Computed values

PbHfO3 (space group Amm2) (+1.2% biaxial strain in the (100) plane) was studied in r2SCAN, where its m<sub>e</sub>* equals 0.35 m0.

Within rev-vdW-DF2, Y<sub>2</sub>Ge<sub>2</sub>O<sub>5</sub> (space group P-3m1) is found to have a m<sub>e</sub>* of 0.43 m0.